Simulation summary

With DFT (PBEsol), we obtain for a (10-10) slab of Ba<sub>2</sub>PrSbO<sub>6</sub> in R-3, no. 148 (3.5 Å thick film) an ionization potential of 3.33 eV.
Calculations on ZrTaNb<sub>4</sub>N<sub>6</sub> in P3m1, no. 156 with hybrid DFT (HSE06) yield a density of states N(E) averaged over approximately E<sub>F</sub> ± 0.4 eV of 0.168 states/eV per atom.